At the r²SCAN level, In on Hf's site next to interstitial Cu in monoclinic HfO2 (P21/c) (charge +2) (remark: such values missed their lab check, which had only other elements) shows an initial-state chemical shift of the hafnium 4f binding energy for one atom 3.1 Å from the centre of the defect, referenced to the perfect lattice of 0.57 eV, an initial-state chemical shift of the hafnium 4f binding energy for one atom 3.4 Å from the centre of the defect, referenced to the perfect lattice of 0.62 eV and an initial-state chemical shift of the hafnium 4f binding energy for one atom 3.9 Å from the centre of the defect, referenced to the perfect lattice of 0.59 eV.